- rutile SnO₂ (P4₂/mnm), molybdenum on the tin site (Mo_Sn), charge 0, spin 1, about C2h symmetry, nucleus: Sn with 6 O at 2.06 to 2.09 Å, 3.72 Å from the atom with the most spin, mean of 4 alike: r2SCAN on HSE06 geometries (remark: the isotropic part lacks core polarization) ¹¹⁹Sn isotropic hyperfine parameter -154 MHz, axial component b of the tin-119 hyperfine tensor (A∥ = A_iso + 2b) -3.61 MHz
- monoclinic HfO2 (P21/c), Sn on Hf's site next to W on Hf's site, charge -1, spin 1/2, about C1 symmetry, nucleus: Sn with 6 O at 2.06 to 2.39 Å, part of the defect, 3.43 Å from the atom with the most spin: HSE (remark: this charge is never the stable one; may be spin-contaminated; the isotropic part lacks core polarization) ¹¹⁹Sn isotropic hyperfine parameter 23417 MHz, axial component b of the tin-119 hyperfine tensor (A∥ = A_iso + 2b) 87.8 MHz